{"compound": "scandium disilicide", "space_group": "Cmcm, #63", "system": "constrained to the ScGe2 lattice", "method": "PBEsol", "lowest ω_opt(Γ) (< 0 if imaginary) [cm^-1]": 137.0}